Computed values

crystal & system & method & largest Br-Ti-MeCp angle [degrees] \\
\hline
gaseous Ti(MeCp)Br3⁺ & doublet, cation of: tribromo(methylcyclopentadienyl)titanium & ωB97X-D3(BJ) & 115 \\